| Compound | Space group | System | Theory | Result |
|---|---|---|---|---|
| FePtNi6 | P-6m2 | - | MVS | density of states within about 0.4 eV of the Fermi energy 1.052 states/eV per atom; spin polarization near EF -74.08 %; maximum site-projected spin moment 3.152 μ_B |
| AlB4N5 | I-4 | Al_B[0], 30 atoms per supercell | evGW0@r2SCAN | calculated widest band gap in the vicinity of the Fermi level 5.327 eV; calculated energy gap between occupied and unoccupied states 5.327 eV |
| Bi2Se3 | R-3c | (0001) surface, film thickness 9.7 Å | GGA-PBEsol | surface energy γ 0.3 J m-2 |
| Hf3NiC | Cmcm | - | PBEsol+DMFT | largest persistent d-electron local moment in the paramagnet 0.060 μ_B; largest instantaneous d-shell magnetic moment 1.057 μ_B; quasiparticle mass enhancement factor m*/mb 1.063 |